Calculated properties

crystal & space group & system & theory & remark & change of the net moment by a vacancy [μB] \\
\hline
cubic NbN & Fm-3m & V(N)⁰ center & r2SCAN meta-GGA & - & 0.00 \\
orthorhombic AlFeLi2O4 & C2221 & V(O)⁰ center & r2SCAN+U & - & 2 \\
orthorhombic CuNa2P & Cmcm & V(Cu)⁰ center & r2SCAN meta-GGA & - & 0.96 \\
spinel Cr2ZnO4 & - & V(O)⁰ center & r2SCAN meta-GGA & - & 0.00 \\
monoclinic Ir4La8Sr & C2/m & V(Ir)⁰ center & r2SCAN meta-GGA & - & 0.36 \\
monoclinic BiBaAs2 & C2/m & V(Bi)⁰ center & r2SCAN+rVV10 & - & 0.00 \\
tephroite (Mn2SiO4) & - & V(O)⁰ center & r2SCAN meta-GGA & - & 0.00 \\
orthorhombic AlCdBO4 & Pnma & V(B)⁰ center & r2SCAN+rVV10 & - & 1 \\
triclinic In6HgTe4 & P-1 & V(Hg)⁰ center & r2SCAN+rVV10 & - & 0.00 \\
orthorhombic Zn2PtSr3 & Pnma & V(Pt)⁰ center & r2SCAN meta-GGA & - & 0.17 \\
ScWN3 & R3c & neutral N vacancy & r2SCAN meta-GGA & - & 0.00 \\
AgZn2O(BO3) & P1 & neutral O vacancy & r2SCAN+rVV10 & - & 0.00 \\
monoclinic ordered PbZr0.4Ti0.6O3 & Cm & V(Pb)⁰ center & r2SCAN meta-GGA & - & 0.00 \\
tetragonal HfCs4Se4 & I-42m & V(Se)⁰ center & r2SCAN+rVV10 & - & 0.00 \\
Ag2BeGeS4 & I-4 & neutral Ag vacancy & r2SCAN meta-GGA & - & 0.00 \\
FeAs2O6 & P-31m & neutral O vacancy & r2SCAN+U & - & 0.00 \\
LiLa2RuO6 & P21/c & neutral O vacancy & DFT (PBEsol) & - & 1.08 \\
tetragonal PtSr2N2 & I4/mmm & V(N)⁰ center & r2SCAN meta-GGA & - & 3 \\
monoclinic BiAgCl4 & P2/c & V(Bi)⁰ center & r2SCAN meta-GGA & - & 1.06 \\
tetragonal GaCd2CuTe4 & I-42m & V(Cu)⁰ center & r2SCAN+rVV10 & - & 0.00 \\
PX-phase TiPbO3 & - & V(O)⁰ center & r2SCAN+U & - & 0.00 \\
tetragonal Er2GeS & I41/amd & V(S)⁰ center & r2SCAN meta-GGA & 4f moments left out & 0.00 \\
hexagonal ZnKAs & P63/mmc & V(Zn)⁰ center & r2SCAN meta-GGA & - & 0.00 \\
Cu2MgSiTe4 & I-42m & neutral Cu vacancy & r2SCAN+rVV10 & - & 0.00 \\
trigonal Sn2AgNi & P-3m1 & V(Sn)⁰ center & r2SCAN meta-GGA & - & 0.00 \\
rhombohedral Al3CuLi4O8 & R-3m & V(O)⁰ center & r2SCAN meta-GGA & - & 0.90 \\
hexagonal In2SrP2 & P63/mmc & V(In)⁰ center & r2SCAN meta-GGA & - & 0.00 \\
cubic Ag3AsO4 & P-43n & V(O)⁰ center & r2SCAN meta-GGA & - & 0.00 \\
orthorhombic NiCoY & Imma & V(Y)⁰ center & r2SCAN meta-GGA & - & 0.71 \\
triclinic Ga4Ba3O9 & P-1 & V(O)⁰ center & r2SCAN meta-GGA & - & 0.00 \\
triclinic Ga3Sr3N5 & P-1 & V(N)⁰ center & r2SCAN meta-GGA & - & 1 \\
alpha-Ga2O3 & - & V(O)⁰ center & HSE06 hybrid DFT & - & 0.00 \\